Simulation summary

| crystal | space group | system | method | electronic density of states near the Fermi level (within about 0.2 eV) [states/eV per atom] | spin polarization ratio near the Fermi energy [%] | largest single-site spin moment (m_max) [μB] |
|---|---|---|---|---|---|---|
| CoPt2Ni | R-3m | (11-20) surface, 8.0 Å film | r²SCAN | 0.936 | -68.54 | 2.226 |